Simulation summary

HSE06 hybrid DFT run on orthorhombic TiV6Mo5 (Cmmm), (010) slab, 19.4 Å thick layer finished: density of states within about 0.2 eV of the Fermi level = 0.792 states/eV per atom